NbAsP (space group C2/m) was studied in DFT-r2SCAN, where its enthalpy of formation equals -0.68 eV per atom.
Within Boltzmann equation in PET-OMAD (on a structure that the potential relaxed and DFT didn't), CdZrTeO$_{6}$ (space group P312) (temperature: 300) is found to have an orientationally averaged κ$_{ph}$ at T = 300 K from the BTE with MLIP force constants of 3.60 W/(m K), a lattice thermal conductivity (LTC) along the highest-LTC direction, MLFF-based BTE, 300 K of 3.90 W/(m K), a κ$_{L}$ along the lowest-κ direction at 300 K (MLIP, BTE) of 2.90 W/(m K), a max-to-min anisotropy ratio of the phonon thermal conductivity at 300 K from BTE calculations with a machine-learned force field of 1.37, a MLIP-BTE average κ$_{lat}$ at 300 K with no isotope scattering of 3.60 W/(m K) and an avg. phonon linewidth/frequency (300 K, BTE, ML potential) of 2.0 %.